With DFT (PBEsol), we obtain for TiAgLaO4 (P4/nmm) (at 3 gigapascals) a hole mass (harmonic mean over directions) of 1.193 m_e.
With HSE06 hybrid DFT, we obtain for Ca2BaNP (P4/mmm) (at 3 gigapascals) a calculated band gap of 0.46 eV.
Calculations on Pt4Mg3Al (I4/mmm) with r2SCAN meta-GGA yield a density of states within about 0.2 eV of the Fermi level of 0.200 states/eV per atom, a shear modulus (Hill average) of 78.16 GPa, a Young's modulus (Hill average) of 200.3 GPa, an elastic constant C11 of 243.8 GPa, an elastic constant C12 of 115.5 GPa and an elastic constant C13 of 113.1 GPa.
With DFT (PBEsol), we obtain for Co5Mn3 (Pmm2) ((001) in-plane biaxial strain of +4.5%) (remark: doubtful) a longest distance from Co to its first shell of neighbours of 2.528 Å and a strain normal to the (001) plane of -2.544 %.
With HSE06 hybrid DFT, we obtain for SrSi6 (P4/mmm) a density of states within about 0.2 eV of the Fermi level of 0.405 states/eV per atom.
Calculations on ordered In0.2Ga0.8P0.2As0.8 (R3m) with PBE0 yield a calculated smallest direct gap of 1.522 eV.
Calculations on LiRu5Hf4 (P4/mmm) with r2SCAN meta-GGA yield a volume of 16.0 Å³/atom.
Calculations on Ce2N2Cl5 (Cmmm) (at 4 gigapascals) with optB88-vdW (remark: doubtful: the run may have ended in a false, metastable or unconverged electronic or spin state) yield a volume of 24.4 Å³/atom.
Calculations on Ga4Zn5Li (R-3m) with DFT (PBEsol) (remark: doubtful: it relaxed to a cell whose proportions differ from the given one's by over 8%) yield a density of states within about 0.2 eV of the Fermi level of 0.308 states/eV per atom.
With r2SCAN meta-GGA, we obtain for Pb3SnCo8Mn4 (Pm-3m) a net magnetic moment of 1.34 μB/atom.
Calculations on Sr5N2Se2 (C2/m) ((001) in-plane biaxial strain of -1.5%) with HSE06 hybrid DFT yield a lattice constant a of 14.01 Å, a lattice constant b of 4.958 Å, a lattice constant c of 8.124 Å, a density of 4.433 g/cm³, a mean distance to the nearest neighbour of 2.660 Å and a shortest distance from Se to its first shell of neighbours of 3.022 Å.
With DFT (PBEsol), we obtain for NbHf4C4 (I4/m) a calculated band gap of 0.00 eV.
Calculations on epsilon-InSe (P-6m2) (+1.2% uniaxial strain along [11-20]) with MACE-MPA-0+D3(BJ) (machine-learned potential) yield a volume of 30.3 Å³/atom.
Calculations on CuPt3Ge6 (R-3m) (under uniaxial strain of +3% in the [0001] direction) with mBEEF yield a density of states within about 0.2 eV of the Fermi level of 0.344 states/eV per atom.
With r2SCAN meta-GGA, we obtain for CaAg2SiS4 (Pmn21) ((001) in-plane biaxial strain of -1.5%) a volume of 22.9 Å³/atom.
With PET-OMat-S+D3(BJ) (machine-learned potential), we obtain for Sn2HfS2Se4 (Cm) a shear modulus (Hill average) of 19.82 GPa, a Young's modulus (Hill average) of 50.35 GPa and a Poisson's ratio (Hill average) of 0.271.